First-principles data

| Formula | Symmetry | Method | Mean electron effective mass [electron masses] |
|---|---|---|---|
| C7H8ClNOZn | #19 | r2SCAN+rVV10 | 3.90 |